Computed values

## orthorhombic Al2 S1 Te2 in Imm2, orthorhombic
HISS results
calculated smallest direct gap: 3.761 eV
shear modulus (Hill average): 17.86 GPa
Young's modulus (Hill average): 43.22 GPa
Poisson's ratio (Hill average): 0.210
longitudinal speed of sound in a polycrystal: 3.546 km/s
transverse speed of sound in a polycrystal: 2.149 km/s